Task: estimate the r2SCAN meta-GGA result for Sr2RuNbO6 in I4/m (+1.6% biaxial strain in the (001) plane).
Answer: total magnetic moment per atom 0.10 μB per atom

Task: estimate the DFT-LDA result for KBiTi2O6 in Amm2 (remark: doubtful: it includes the strain energy of another functional's geometry).
Answer: enthalpy of formation -2.70 eV atom⁻¹

Task: estimate the r2SCAN meta-GGA result for an ultrathin sheet of SnS (tin(II) sulfide).
Answer: ionization potential (IP) 4.61 eV

Task: estimate the DFT (PBE) result for monoclinic Ba3Ti3O8 in C2/m ([100] axis strained uniaxially by +1%).
Answer: total magnetic moment per atom 0.14 μB per atom

Q: What does r2SCAN meta-GGA give for tetragonal Sr3Ti2RuO9 in P4/mmm?
A: The enthalpy of formation is -2.99 eV atom⁻¹.

Q: What does HSE03 give for orthorhombic BaSrZrTiO6 in Pmmm?
A: The calculated minimum direct energy gap is 3.680 eV.

Q: What does PET-OMAD-S+D3(BJ) (machine-learned potential) give for Ga3P2As in Imm2 (-1.2% uniaxial strain along [001])?
A: The energy difference ΔE with respect to the unstrained lattice is 0.683 meV/atom and the uniaxial stress (tension positive) is -0.885 GPa.

Q: What does DFT (PBE) give for rhombohedral Ga2NAs in R3m ([1-100] axis strained uniaxially by +1.5%)?
A: The mean lateral strain ε_lat is -0.413 %.

Task: estimate the HSE06@PBE result for orthorhombic BiSeBr (bismuth selenobromide) in Pnma ([100] axis strained uniaxially by -0.8%).
Answer: calculated bandgap 2.13 eV
Experimentally, unstrained BiSeBr (Pnma) has an optical gap of 1.54 eV (light polarised E perpendicular to c).

Task: estimate the DFT (PBEsol) result for monoclinic ordered Sn0.5Si0.5O2 in P2 (biaxial ε∥ = +0.8%, (010) plane).
Answer: longest Si–X distance (X = first-shell neighbor) 1.651 Å and εzz (z normal to the (010) plane) -0.819 %

Q: What does MACE-MPA-0 (machine-learned potential) give for orthorhombic CoPd2Ni in Pmm2 (remark: without LO-TO splitting)?
A: The top zone-centre optical mode is 222 cm⁻¹.

Q: What does GFN1-xTB (tight binding) give for B2NP in Cmm2 (remark: without LO-TO splitting)?
A: The top zone-centre optical mode is 1183 cm⁻¹.